Simulation summary

Al2O9SnSr3 (#164); r²SCAN; cell parameter a 5.493 Å; lattice parameter c 6.746 Å
AgAl8 (I4/mmm), (001) surface, 8.0 Å film; r²SCAN; WF 4.47 eV
Co5Fe (#189); r²SCAN; cell parameter a 4.277 Å; lattice parameter c 4.087 Å
Ti4MoAl3 (Cm), neutral Mo-on-Al antisite (next to 4 Al, 2 Mo and 6 Ti), 32-atom cell, from the pure elements; PET-MAD-S 1.6 (machine-learned potential); formation enthalpy 0.80 eV
BaLa2Te4 (#63), As atom occupying a Te lattice site (next to 2 Ba and 2 La), substitution level 1/16; HSE06; calculated largest spacing between adjacent energy levels near the Fermi level 0.878 eV; calculated highest occupied to lowest unoccupied eigenvalue gap 0.878 eV; total spin moment ms of the cell 1 Bohr magnetons; maximum local spin moment 0.576 Bohr magnetons
Mg4ScSe5 (I4/mmm), (100) surface, 3.8 Å film; PET-MAD-S 1.6 (machine-learned potential); surface energy per unit area 0.66 J/m^2
CdZn3S2Te2 (Pm), neutral Te-on-Zn antisite (site 3 of 3), 32-atom cell; revM06; calculated largest spacing between adjacent energy levels near the Fermi level 2.465 eV; calculated highest occupied to lowest unoccupied eigenvalue gap 2.465 eV
IrRh3 (Pmmm), (110) surface, 6.6 Å film; r²SCAN; density of electronic states g(E) within roughly 0.2 eV on either side of the Fermi level 1.428 states/eV per atom